Calculated properties

Formula; Space group; Case; Theory; Remark; Result
Na2Sr5Ca4Sn3O4; Cmmm; (110) surface; r²SCAN; on (110), N next to Ca, H to Ca, O and Sr; "r2SCAN NH3* dissociation barrier 0.41 eV; DFT-r2SCAN transition-state energy for bond cleavage in NH3 -0.46 eV"
Nd3TaN4; C2/c; (20-1) slab; r²SCAN; on (20−1), N next to Nd, H to N and Nd; "r2SCAN NH3* dissociation barrier 0.34 eV; DFT-r2SCAN transition-state energy for bond cleavage in NH3 -0.35 eV"
Sr5Bi3O; I4/mcm; (100) slab; r²SCAN; on (100), N next to Sr, H to Bi and Sr; "r2SCAN NH3* dissociation barrier 1.01 eV; activation barrier E_a for dissociative adsorption of NH3(g) calculated with the r2SCAN functional 0.13 eV; final-state energy for NH3 dissociation onto adjacent sites (r2SCAN) -1.19 eV; DFT-r2SCAN transition-state energy for bond cleavage in NH3 0.13 eV"
Th4Si3Bi; R-3m; (01-18) slab; r²SCAN; on (01−18), N next to Th, H to Si and Th; "r2SCAN NH3* dissociation barrier 0.97 eV; DFT-r2SCAN transition-state energy for bond cleavage in NH3 -0.13 eV; final-state energy for NH3 dissociation onto adjacent sites (r2SCAN) -0.95 eV"
HfSiO; P4/nmm; (101) slab; r²SCAN; on (101), N next to Hf, H to Hf and Si; "r2SCAN NH3* dissociation barrier 0.80 eV; DFT-r2SCAN transition-state energy for bond cleavage in NH3 -0.24 eV"
La5NSe4; C2/m; (10-1) surface; r²SCAN; on (10−1), N next to La, H to La and N; "r2SCAN NH3* dissociation barrier 0.41 eV; DFT-r2SCAN transition-state energy for bond cleavage in NH3 -0.36 eV"
HfCu6Al6; Immm; (010) slab; r²SCAN; on the Al side of (010), nearest to Al and Cu; "r2SCAN NH3* dissociation barrier 1.05 eV; DFT-r2SCAN transition-state energy for bond cleavage in NH3 -0.08 eV; final-state energy for NH3 dissociation onto adjacent sites (r2SCAN) -1.30 eV"
Sr3Yb2As3; P63/mcm; (0001) slab; r²SCAN; on (0001), N next to Yb, H to As, Sr and Yb; "r2SCAN NH3* dissociation barrier 0.90 eV; DFT-r2SCAN transition-state energy for bond cleavage in NH3 -0.02 eV"